Compound & Symmetry & Case & Theory & Remark & Result \\
\hline
BaSiCl6 & Fm-3m & - & GLLB-SC & doubtful & hole mass (harmonic mean over directions) 3.738 m_e \\
monoclinic CaSi$_{2}$O$_{5}$ & - & - & GLLB-SC & doubtful & hole mass (harmonic mean over directions) 2.984 m_e \\
CaMgPH & R$\bar{3}$m & biaxially strained by -1% in the (0001) plane & HLE17 & - & hole mass (harmonic mean over directions) 0.552 m_e \\
tetragonal SrHfO$_{3}$ & - & uniaxially strained by +1.5% along [110], zero transverse strain & LDA & doubtful & hole mass (harmonic mean over directions) 2.401 m_e \\
n-butane (C$_{4}$H$_{10}$) & - & - & SCC-DFTB+LJ (tight binding) & doubtful & hole mass (harmonic mean over directions) 4.707 m_e \\
CaNa$_{2}$Se$_{2}$ & P$\bar{3}$m1 & in the unit cell of CaAg$_{2}$Se$_{2}$ & r2SCAN & doubtful & hole mass (harmonic mean over directions) 0.722 m_e \\
NaMnPO$_{5}$ & P$\bar{1}$ & shear strain of +4.5% between the [001] and [010] directions & r2SCAN & doubtful & hole mass (harmonic mean over directions) 1.938 m_e \\
KRb3Li4Te4 & I4mm & -0.5% biaxial strain in the (001) plane & HISS & doubtful & hole mass (harmonic mean over directions) 0.789 m_e \\
In2S3 & Cc & -4.5% uniaxial strain along [010], other dimensions held & PBEsol & - & hole mass (harmonic mean over directions) 0.585 m_e; energy relative to the unstrained cell 7.545 meV/atom; uniaxial stress, positive in tension -2.202 GPa \\
C$_{10}$H$_{10}$O$_{4}$Te$_{2}$ & P$\bar{1}$ & under an applied pressure of 0.5 GPa & r2SCAN+D4+SOC & - & hole mass (harmonic mean over directions) 1.162 m_e \\
Au$_{2}$HgSiSe$_{4}$ & Pmn2$_{1}$ & - & TPSS & doubtful & hole mass (harmonic mean over directions) 0.741 m_e \\
Rb3NbSeTe3 & R3m & - & PBEsol & - & hole mass (harmonic mean over directions) 0.808 m_e; elastic constant C11 16.21 GPa; elastic constant C12 10.38 GPa; elastic constant C13 9.09 GPa; elastic constant C33 23.86 GPa \\
BiTlF$_{6}$ & Fm$\bar{3}$m & +1.2% [001] uniaxial strain & HLE17 & doubtful & hole mass (harmonic mean over directions) 0.925 m_e \\
Sr$_{4}$SeTe$_{3}$ & Cmmm & - & r2SCAN & - & hole mass (harmonic mean over directions) 0.405 m_e; shear modulus (Hill average) 23.95 GPa; Young's modulus (Hill average) 59.10 GPa; Poisson's ratio (Hill average) 0.234; longitudinal speed of sound in a polycrystal 3.839 km/s \\
C$_{4}$H$_{4}$I$_{2}$ & P$\bar{1}$ & - & r2SCAN+D3(BJ) & doubtful & hole mass (harmonic mean over directions) 2.806 m_e \\
In$_{2}$Al$_{3}$P$_{5}$ & R3m & biaxially strained by -1.5% in the (10$\bar{1}$0) plane & r2SCAN & - & hole mass (harmonic mean over directions) 0.349 m_e; energy relative to the unstrained cell 5.191 meV/atom; mean in-plane stress, positive in tension -2.483 GPa \\
Cu$_{5}$PO$_{4}$Te & P4/nmm & - & PBEsol & - & hole mass (harmonic mean over directions) 0.600 m_e \\
InAl6Sb7 & R3 & - & SCAN+rVV10 & - & hole mass (harmonic mean over directions) 0.170 m_e \\
K$_{2}$CaTa$_{2}$O$_{7}$ & I4/mmm & - & HLE17 & doubtful & hole mass (harmonic mean over directions) 2.587 m_e \\
AgAuSiSSe$_{2}$ & P2$_{1}$ & - & SG4 & - & hole mass (harmonic mean over directions) 1.350 m_e \\
MgAg$_{2}$ZrSe$_{4}$ & I$\bar{4}$ & - & AM05 & - & hole mass (harmonic mean over directions) 1.055 m_e \\
C4H6N6O3 & C2/c & - & TASK & doubtful & hole mass (harmonic mean over directions) 4.495 m_e \\
Ba$_{6}$MoWO$_{12}$ & R$\bar{3}$ & biaxially strained by +1% in the (10$\bar{1}$0) plane & r2SCAN & doubtful & hole mass (harmonic mean over directions) 4.162 m_e \\
C4H10NO5Re & Pca21 & at 0.5 GPa & r2SCAN+D3(BJ) & doubtful & hole mass (harmonic mean over directions) 7.903 m_e \\
Ca$_{2}$I$_{3}$Br & P$\bar{3}$m1 & - & r2SCAN-L & - & hole mass (harmonic mean over directions) 0.793 m_e \\
YAlCO & R$\bar{3}$m & -0.8% [11$\bar{2}$0] uniaxial strain & r2SCAN & - & hole mass (harmonic mean over directions) 0.430 m_e; energy relative to the unstrained cell 0.831 meV/atom; uniaxial stress, positive in tension -2.234 GPa \\
HgMg4S5 & I-4 & - & optB88-vdW & doubtful & hole mass (harmonic mean over directions) 0.660 m_e \\
MgCdZn4Te6 & P3m1 & - & r2SCAN & - & hole mass (harmonic mean over directions) 0.343 m_e \\
MgZnPbCrO$_{6}$ & R3 & - & HLE17 & - & hole mass (harmonic mean over directions) 1.456 m_e \\
LaYO$_{3}$ & P$\bar{6}$m2 & biaxially strained by +1.6% in the (0001) plane & r2SCAN & - & hole mass (harmonic mean over directions) 1.669 m_e; energy relative to the unstrained cell 6.508 meV/atom; mean in-plane stress, positive in tension 3.293 GPa \\
LiFeF6 & R-3 & - & PBEsol+SOC & doubtful & hole mass (harmonic mean over directions) 8.673 m_e \\
Y$_{2}$SnTe$_{4}$ & P1 & P1 ordering & WC & - & hole mass (harmonic mean over directions) 0.799 m_e \\